α-cristobalite SiO2(101) with 4.9 single silanols per nm², C atom (in C8H24N4O3Ta; bonded to 3 H and N; one of 7 alike) of the adsorbed product of the step O-Ta(NMe2)4* + O3 → O-Ta(NMe2)3(NMeCH2-OOOH)* (earlier: Ta(NMe2)5 binds at O-H and loses NMe2 as HNMe2), coverage 0.61 per nm² / r2SCAN on r2SCAN+rVV10 geometries (remark: the product may have lower forms) / net Bader charge of the carbon atom in the ground state 0.42 e / atoms-in-molecules (AIM) charge on C with the core vacancy present and its charge counted -0.75 e / core-hole-induced increase in the adsorbate's Bader electron count (overestimates CT) 0.09 / range (max − min) of C 1s shifts over like atoms in the initial-state approximation 0.74 eV
bare, unpassivated (001) surface of the monoclinic polymorph of HfO2, C atom (in C4F4; bonded to 2 C, and to Hf of the surface) of reacted hexafluorobutadiene (split into C4F4 (on Hf and O) and 2 × F (on Hf)), coverage 0.95 × 10¹⁴ cm⁻² / r2SCAN on r2SCAN+rVV10 geometries (remark: the surface is metastable, as it has a lower form; other products may be lower; less sure, as electrons probably drifted into a level that the hole pulls down) / atoms-in-molecules (AIM) charge on C with the core vacancy present and its charge counted -1.14 e / core-hole-induced increase in the adsorbate's Bader electron count (overestimates CT) 0.43